DFT results

| Crystal | Symmetry | experiment | Functional | Remark | Result |
|---|---|---|---|---|---|
| LiFeCl4 | Fdd2, #43 | - | r2SCAN+U | - | largest site-resolved magnetic moment 4.01 Bohr magnetons; saturation magnetization 0.00 T; E(lowest non-FM order) − E(FM) -39 meV per magnetic atom |
| VBr2 | P-3m1 | formation enthalpy -87.3 kcal/mol, or -1.26 eV/atom (298 K) | r2SCAN+rVV10 | - | E_f -1.28 eV atom⁻¹ |
| Nb4SiTe4 | Pbam, #55 | - | r2SCAN+rVV10 | - | volumetric mass density 6.39 g/cm^3; ΔE vs. competing phases -98 meV/atom; E_coh per atom 5.37 eV atom⁻¹; density of states at the Fermi level 0.13 per eV per atom |
| Rb5Sc3Mo2S10 | C2/m, #12 | - | r2SCAN+rVV10 | - | total magnetic moment per atom 0.00 Bohr magnetons per atom |
| Nd3Ru4Os2P6 | I-4m2, #119 | - | r2SCAN | 4f moments left out | total magnetic moment per atom 0.00 Bohr magnetons per atom |
| WNi4P2 | P4_2/mnm, #136 | - | r2SCAN | - | V/N 11.3 A^3/atom |
| CaSnP2 | I-42d, #122 | - | HSE06 | - | computed minimum direct band gap 2.10 eV |
| Na6O(O2)2 | R3m | - | r2SCAN | - | E_f -1.18 eV atom⁻¹ |
| MgVO(PO4) | C2/c, #15 | - | PBE | - | largest site-resolved magnetic moment 1.46 Bohr magnetons; saturation magnetization 0.26 T; E(lowest non-FM order) − E(FM) 4 meV per magnetic atom |
| Gd5Pd2Bi | I4/mcm, #140 | - | r2SCAN | - | volumetric mass density 9.25 g/cm^3; ΔE vs. competing phases 27 meV/atom; E_coh per atom 4.53 eV atom⁻¹; density of states at the Fermi level 0.96 per eV per atom |
| CsNO2 (cesium nitrite) | P2_1, #4 | - | r2SCAN+rVV10 | - | total magnetic moment per atom 0.00 Bohr magnetons per atom |
| UTa4N5 | R-3m | - | r2SCAN | - | volumetric mass density 15.28 g/cm^3; ΔE vs. competing phases 117 meV/atom; E_coh per atom 7.42 eV atom⁻¹; density of states at the Fermi level 0.45 per eV per atom |